Simulation summary

tetragonal PtNi4Cu4 (I4/mmm, No. 139), (100) face, 3.8 Å film | PBEsol | net magnetic moment μ 0.4 μB/atom
rhombohedral Au6AgSn8 (R-3, No. 148) | PET-OMat-S (machine-learned potential) | minimum optical phonon frequency ω_min at the Γ point (imaginary modes negative) 25.83 cm^-1
orthorhombic Be2Cd2STe3 (Pmm2, No. 25) | PBEsol | volume per atom 25 Å^3/atom
tetragonal Ti4TaN4 (I4/m, No. 87) | WC (remark: doubtful: it includes the strain energy of another functional's geometry) | formation enthalpy -1.9 eV atom⁻¹
LiYS2 (I41/amd), neutral Li-on-Y antisite, 32-atom cell | r²SCAN | mean radial shift ⟨Δr⟩ of the defect's first neighbours (negative if inward) 0.004 Å | maximum displacement of a host atom from its unrelaxed position 0.224 Å
monoclinic Nb6Si5 (C2/c, No. 15), neutral V_Si defect (next to 8 Nb and 2 Si), 44-atom cell | r²SCAN+rVV10 | D(E) averaged from about 0.4 eV below to about 0.4 eV above EF 0.509 states/eV per atom
rhombohedral Sc4Pd2Ag (R-3m, No. 166), (0001) face, 7.4 Å film | r²SCAN+rVV10 | WF 2.8 eV
Hf2PtSe3Te3, S substituting for Se (site 2 of 3) in a sheet, 1 in 9 | optB86b-vdW (remark: doubtful: it includes the strain energy of another functional's geometry) | ΔE_sub -0.5 eV
Pt3Au2Cu4 (C2/m) | EAM (force field) | volume per atom 14 Å^3/atom
cubic Sr3AlO (Pm-3m, No. 221) | PBEsol | bulk modulus B0 43 GPa
RbKSb2S4 (C2) | MACE-MPA-0 (machine-learned potential) | minimum optical phonon frequency ω_min at the Γ point (imaginary modes negative) 19.00 cm^-1
CdZn5S6 (Cm), neutral S vacancy (site 2 of 6), 24-atom cell, from the pure elements | MACE-MPA-0 (machine-learned potential) | defect formation enthalpy ΔHf 3.2 eV